Simulation summary

Formula	Space group	Theory	Result
LiCd<sub>2</sub>GaS<sub>4</sub>	I-4, no. 82	r2SCANh	computed bandgap 3.06 eV
Ca<sub>2</sub>HfMoO<sub>6</sub>	P2<sub>1</sub>/c, no. 14	r2SCAN+U	ρ 6.06 g/cm3; energy relative to competing phases 4 meV atom⁻¹